DFT results

Formula	Symmetry	Theory	Result
FrGdZnSe3	Cmcm, #63	r2SCAN+rVV10 shifted to the HSE06 gap	long-wavelength limit of the optical refractive index n_∞ 2.32; electronic contribution to the dielectric constant 5.36; optical constant n at 589 nm 2.46; birefringence in the long-wavelength limit 0.113; Δn at 589 nm 0.147; Abbe value 12
YMg2Cu2	P21/m	r2SCAN	ratio of absorption cross-section to particle volume for a small sphere suspended in water at wavelengths of 400 to 700 nm 23 μm²/μm³; ratio of absorption cross-section to particle volume for a small sphere suspended in water at wavelengths of 700 to 1350 nm 5.5 μm²/μm³
Rb3HgZn2F9	P-3m1	r2SCAN	V_zz(Zn) 0.32 ×10²¹ V/m²; zinc electric field gradient (EFG) asymmetry parameter 0.00; magnitude of e²qQ/h at the Zn site 0.945 MHz; highest NQR transition frequency for Zn 0.284 MHz
YCoRuGa2	I-4m2, #119	r2SCAN	imaginary dielectric function ε_2 (interband only) at 0.5 eV 63; imaginary dielectric function ε_2 (interband only) at 0.75 eV 56; imaginary dielectric function ε_2 (interband only) at 1 eV 32; imaginary dielectric function ε_2 (interband only) at 1.25 eV 22; imaginary dielectric function ε_2 (interband only) at 1.5 eV 23; imaginary dielectric function ε_2 (interband only) at 2 eV 19
CoMn2SiO4	Cm, #8	r2SCAN+U	highest spin moment in any atom-centred sphere 4.03 Bohr magnetons
LiAsTeO6	P-31c, #163	r2SCAN shifted to the HSE06 gap	ordinary index n_o at 589 nm (E ⊥ c) 1.90; refractive index n_c at 589 nm 1.80
Cu2U3O8(CO3)2(OH)2·4H2O	P-1, #2	r2SCAN+rVV10	bulk modulus K 48 GPa
ScZrZnGa	F-43m	r2SCAN	ratio of absorption cross-section to particle volume for a small sphere suspended in water at wavelengths of 400 to 700 nm 15 μm²/μm³; ratio of absorption cross-section to particle volume for a small sphere suspended in water at wavelengths of 700 to 1350 nm 3.9 μm²/μm³
Sc5Mg2Pd2Pt	P4/mbm, #127	r2SCAN	plasma frequency 2.68 eV; Fermi velocity v_F (rms) 2.89 ×10⁵ m/s; resistivity–mean free path product (ρλ) 21.6 ×10⁻¹⁶ Ω m²; lowest free-carrier plasma energy 2.42 eV; highest plasma frequency ω_p in any direction 3.14 eV; ρ × λ (best axis) 19.2 ×10⁻¹⁶ Ω m²
La2Ni2Sb	P4/mbm	r2SCAN	real dielectric function ε_1(633 nm) 0.33; ε″(633 nm) 20
CaMn2O4	Cmcm, #63	r2SCAN+U	minimum Mn–O interatomic distance 1.88 angstrom; minimum Ca–O interatomic distance 2.29 angstrom
HgCdCl4	C2/m, #12	r2SCAN+rVV10	minimum Cd–Cl interatomic distance 2.64 angstrom; minimum Hg–Cl interatomic distance 2.68 angstrom
Na2CrSb2S6	C2/m, #12	r2SCAN	centroid of the occupied S 3p PDOS (E_F = 0) -3.23 eV
Zr5Si3B	P6_3/mcm, #193	r2SCAN	ratio of absorption cross-section to particle volume for a small sphere suspended in water at wavelengths of 400 to 700 nm 11 μm²/μm³; ratio of absorption cross-section to particle volume for a small sphere suspended in water at wavelengths of 700 to 1350 nm 6.1 μm²/μm³
CsCuF6	R-3m, #166	r2SCAN	⟨V_Bader⟩(Cs) 34.0 Å³; ⟨V_Bader⟩(Cu) 5.8 Å³; ⟨V_Bader⟩(F) 15.9 Å³
Ba2RhAuAs2	P-6m2, #187	r2SCAN+rVV10	V/N 26.1 Å3/atom